Simulation summary

Formula & Case & Theory & Remark & Log10 of the net rate per site in s⁻¹, ignoring competing reactions (150 °C) & Log10 of the net rate per site in s⁻¹, ignoring competing reactions (250 °C) & Log10 of the net rate per site in s⁻¹, ignoring competing reactions (350 °C) \\
\hline
amorphous SiO2 surface bearing 4.1 OH groups per nm² & reaction O-[C3H9Si]* + RuCpEt(CO)2 → O-Ru(C5H5)(CO)2* + [C3H9Si]Et (RuCpEt(CO)2 = dicarbonyl(cyclopentadienyl)(ethyl)ruthenium) at a full inhibitor layer of (dimethylamino)trimethylsilane (bound by SiMe3(NMe2) + H* → SiC3H9* + C2H7N; 2.8 per nm²), 10 Pa gas pressure, 1.45 nm² cell & transition-state theory on rev-vdW-DF2//r2SCAN+rVV10 & not checked against measurements; from a constrained structure, not a true saddle; one patch of a glass that a learned potential made; the final products' energy is unknown; the slab has a lower form; with estimated vibrations & -43.3 & -35.3 & -29.8 \\